Simulation summary

We ran r2SCAN with HSE06 band edges on N on Ge's site in Ge3Si13 (P1) (site 1a at 0 0 0) and found that its N$_{unpaired}$ (q = +1) is 0.00, its N$_{unpaired}$ (q = 0) is 1 and its N$_{unpaired}$ (q = -1) is 0.00.